{"formula": "clean cubic TaN(100) in a distorted geometry", "case": "surface Ta atom (bonded to 5 N, and to C of the adsorbate; 0.5 Å below the adsorbate-free surface's top heavy atom) beside intact adsorbed acetone, coverage 0.65 per nm²", "xc": "r2SCAN ΔSCF on r2SCAN+rVV10 geometries", "remark": "its lab check passed, but had no case like this; the thin slab distorts; the surface is metastable, as it has a lower form; the slab is probably too thin, so it may be 0.4 eV off", "Ta 4f7/2 relative binding energy (substrate line set to zero) [eV]": -0.45, "Ta 4f7/2 XPS shift due to initial-state effects, measured from the substrate's own peak [eV]": -0.56, "final-state contribution to the Ta 4f7/2 core-level shift relative to the substrate peak [eV]": 0.11}